Computed values

Se16 Ti45 (space group C2/m, no. 12) by r2SCAN → elastic constant (C44) 87.2 GPa, elastic constant (C55) 61.0 GPa, elastic constant (C66) 88.4 GPa, elastic constant (C15) 6.2 GPa, elastic constant (C25) 2.9 GPa, elastic constant (C35) -2.4 GPa
CaCo(SO4)2 (space group C2/m) by r2SCAN+U → bulk over shear modulus 1.94, longitudinal sound speed 5.80 km/s, transverse sound speed 3.21 km/s, mean sound speed 3.57 km/s, Debye temperature 460 K, minimum lattice thermal conductivity 1.3 W/(m K)
(C₂H₁₀N₂)(C₄H₂O₄) (space group P1̄, no. 2) by r2SCAN+rVV10 → energy above hull 125 meV/atom, cohesive energy 4.48 eV/atom, density 1.54 g/cm³
CsOH·3H2O (space group P21/c) by HSE06 → calculated band gap 6.51 eV
Br6 Hg1 In5 (space group C2/m, no. 12) by r2SCAN+rVV10 → mean electron mass 0.82 m_e
Bi2 Hf3 Pt1 Zr3 (space group P6̄2m, no. 189) by r2SCAN → energy of formation -0.57 eV/atom
CaZr2Ir3 (space group P4/mmm) by r2SCAN → width of hyperbolic range 0.00 eV, mean interband ε2 from 800 to 2500 nm 37
F6 Hf1 V1 (space group C2/m, no. 12) by r2SCAN+U → sizes of spin moments (with spin-orbit coupling, V) 2.28 μB
K5Zr2F13 (space group C2/m) by r2SCAN → energy above hull 1 meV/atom, cohesive energy 4.98 eV/atom, density 3.06 g/cm³
Br1 N1 Pa1 (space group R3̄m, no. 166) by HSE06 → calculated band gap 0.79 eV
Bi1 In1 Ti6 (space group Pm3̄, no. 200) by r2SCAN → net moment 0.86 μB/atom
dibismuth trimolybdenum dodecaoxide (Bi₂Mo₃O₁₂) (space group P2₁/c, no. 14) by r2SCAN → mean electron mass 2.60 m_e
Ge1 Sr1 Te3 (space group P2₁/c, no. 14) by r2SCAN+rVV10 → band centre from the valence band top (filled shells, Te 5p) -2.00 eV
strontium magnesium fluoride (SrMgF₄) (space group Cmcm, no. 63) by HSE06 → calculated band gap 8.69 eV
As2 P1 Sb1 (space group Pm, no. 6) by r2SCAN+rVV10 → unscreened plasma energy of free electrons 1.50 eV, least unscreened plasma energy over polarisations 0.99 eV, lowest plasmon 17.97 eV, sunlight absorbed by an opaque piece 52 %, daylight through a 10 nm film 18 %, width of hyperbolic range 0.00 eV
RuGa3 (space group P42/mnm) by r2SCAN → bulk over shear modulus 1.73, longitudinal sound speed 5.44 km/s, transverse sound speed 3.11 km/s, mean sound speed 3.46 km/s, Debye temperature 396 K, minimum lattice thermal conductivity 0.96 W/(m K)